Simulation summary

Na$_2$Mn$_2$PAs [P4mm], ferromagnetic (100) planes stacked antiferromagnetically | r2SCAN meta-GGA | maximum atom-resolved spin moment: 3.596 Bohr magnetons
CdCuV$_2$O$_7$ [C2] | DFT-LDA | maximum atom-resolved spin moment: 0.569 Bohr magnetons
BiCoO$_2$S [Pmm2], pressure: 3 GPa | optB88-vdW | maximum atom-resolved spin moment: 1.625 Bohr magnetons
CdMnO$_2$ [C2/m], ε_[100] = +1.6%, uniaxial | r2SCAN meta-GGA | maximum atom-resolved spin moment: 4.471 Bohr magnetons